With HSE06 ΔSCF on r2SCAN+rVV10 geometries, we obtain for a surface O atom (bonded to Si, and to Hf of the adsorbate; 0.4 Å below the adsorbate-free surface's top heavy atom) beside the adsorbed product of the step Hf-O-H* + InMe3 → Hf-O-InMe2* + CH4 (earlier: HfCl4 binds at O-H and loses Cl as HCl, then H2O replaces the grafted group's Cl with OH, releasing HCl (three times)) on α-cristobalite SiO2(101) surface with 4.9 single silanol groups per nm² (coverage 0.61 per nm²) (remark: its lab check passed, but had no case like this; the product may have lower forms) an O 1s binding energy (referenced to the vacuum level of the adsorbate-free surface, calibrated to one measured line) of 537.11 eV and a XPS chemical shift of O 1s from the substrate component of -0.84 eV. Calculations on a surface O atom (bonded to 3 Hf, and to Si of the adsorbate; 1.3 Å below the adsorbate-free surface's top heavy atom) beside the adsorbed product of the step O-H* + Si(nPr)(OMe)3 → O-Si(nPr)(OMe)2* + MeOH on hydroxylated monoclinic HfO2(-111) surface (2.3 terminal OH/nm², 2.3 bridging OH/nm²) (coverage 0.76 per nm²) with PBEsol ΔSCF on r2SCAN+rVV10 geometries (remark: its lab check passed, but had no case like this; the product may have lower forms) yield an O 1s binding energy (referenced to the vacuum level of the adsorbate-free surface, calibrated to one measured line) of 535.55 eV and a XPS chemical shift of O 1s from the substrate component of 0.20 eV. With r2SCAN ΔSCF, we obtain for an added O atom (bonded to 2 Ti at 1.87 to 1.90 Å and 1 Hf at 2.09 Å; 1.5 Å into the amorphous HfO2 from the electrode's outer plane) at interstitial O (1.5 Å into the amorphous HfO2 from the electrode's outer plane) in a stack of TiN(001)/a-HfO2/TiN(001) (+5.2 O/nm²) (remark: atoms' shifts narrowly missed their lab check; one small model of the interface; the stack has a lower, rebuilt form; includes a wider rearrangement of the stack; atoms move off their sites; the oxide's binding energies are probably too high) an O 1s BE (vs. EF, calibrated to one measured line) of 529.69 eV. With r2SCAN ΔSCF on r2SCAN+rVV10 geometries, we obtain for an O atom (bonded to C, and to Al of the surface) of intact adsorbed CF3COOH on bare α-Al2O3 (0001) substrate (coverage 0.73 per nm²) (remark: its lab check passed, but had no case like this; at best metastable, as a reacted form is lower; a bond of the surface opens) an O 1s binding energy (referenced to the vacuum level of the adsorbate-free surface, calibrated to one measured line) of 536.56 eV, a XPS chemical shift of O 1s from the substrate component of 1.22 eV, an O 1s BE shift from the substrate line (initial-state part only) of 0.50 eV and a final-state relaxation term in BE(O 1s) − BE(substrate O 1s) of 0.72 eV.